First-principles data

RPBE run on rhombohedral MoAl5 (#167), Al_i center (remark: not checked against measurements) finished: E_f,eff (300 °C, stoichiometric composition) = 4.28 eV